When the (111) surface of vacancy-ordered double perovskite Rb2PdCl6 [Fm-3m] (17.1 Å film) is calculated with vdW-DF, the conduction band minimum below the vacuum level is 5.29 eV.
When the (010) ordered NbAs0.5P0.5 surface [Imm2, no. 44] (thickness t = 6.8 Å) is calculated with WC+SOC, the electron work function is 4.65 eV.